Computed values

crystal	symmetry	case	functional	remark	result
Mg2As2O7	P2_1/c	-	HSE	-	computed VBM–CBM gap 5.38 eV
Li3Ta8Ir8Al3Sn5(20-1)	Cm	-	r²SCAN	may be polar	specific surface energy 2.27 J/m2
Bi7As9O24	P1	-	HSE	-	computed VBM–CBM gap 3.77 eV
Nb4Pt4In3Ga	I-42m	-	evGW0 from r²SCAN	-	E_g^dir (evGW₀) 0.91 eV
Tl3Sc5O12	R3	neutral missing O atom	r²SCAN	-	ΔM_tot per vacancy 0.00 μ_B
Nb3Cr3N	Fd-3m	-	r²SCAN	-	bulk elastic modulus 214 GPa
CsBaCaH3S	P4/nmm	-	r²SCAN	-	modulus of rigidity 17 GPa; Young modulus 41 GPa
ZnIn2SiP4	I-42m	-	r²SCAN+rVV10	-	E_compound − E_competing phases 32 meV atom⁻¹
BaCaAu4O8	I-4	-	HSE	-	computed minimum vertical gap between the valence and conduction bands 3.27 eV; bandgap calculated with spin–orbit coupling (SOC) 3.13 eV; theoretical density 9.16 g cm⁻³; E_compound − E_competing phases 15 meV atom⁻¹
Ca7Bi2S10	P1	-	r²SCAN	-	bulk elastic modulus 50 GPa
W23Sn3Bi3	P4/nmm	-	r²SCAN+rVV10	-	total magnetic moment per atom 0.00 μ_B/atom
Sr3NiCu2	C2/m	-	r²SCAN	-	ΔH_f -0.01 eV/atom
Zr6Ni16Ge7	Fm-3m	(100) surface, no spin	r²SCAN	-	specific surface energy 2.18 J/m2
Ag2Cu2Te3I2	P-3m1	-	r²SCAN+rVV10	-	theoretical density 6.81 g cm⁻³; E_compound − E_competing phases 200 meV atom⁻¹; E_coh 2.73 eV/atom; density of states at the Fermi level 0.38 per eV per atom
Ti4CuAu3	P4mm	neutral missing Cu atom	GGA-PBEsol	-	ΔM_tot per vacancy 0.00 μ_B
Mg5RhPd5Pb	P4/mmm	-	r²SCAN	-	V/N 16.2 Å^3/atom
WMo2Ni3Pd3	Pmmn	neutral Ni vacancy, Ni-rich	r²SCAN	-	formation energy 2.15 eV
NbCo5(100)	P4/mmm	-	r²SCAN	-	specific surface energy 2.54 J/m2
Co2OsGe2As4	P2_1/c	-	r²SCAN	-	total magnetic moment per atom 0.00 μ_B/atom
SrIrTlH6	F-43m	(331) surface	r²SCAN	-	specific surface energy 0.28 J/m2
Zr2Nb3AlGeSi2	P4_1	-	r²SCAN	-	bulk elastic modulus 166 GPa
Zn2TiO4	I-42d	-	r²SCAN	-	hole polaron level above the VBM 1.09 eV; energy gain upon hole self-trapping 0.31 eV
In3AlSb2As2	P2221	-	r²SCAN+rVV10	-	bulk elastic modulus 56 GPa
ZnAl2SiN4	Pc	-	HSE	-	computed minimum vertical gap between the valence and conduction bands 5.08 eV; theoretical density 4.09 g cm⁻³; E_compound − E_competing phases 14 meV atom⁻¹